LaCuAl3 in I4mm by r2SCAN meta-GGA => enthalpy of formation -0.51 eV atom⁻¹
CdAlAsSe in Pmn21 by r2SCAN meta-GGA => enthalpy of formation -0.70 eV atom⁻¹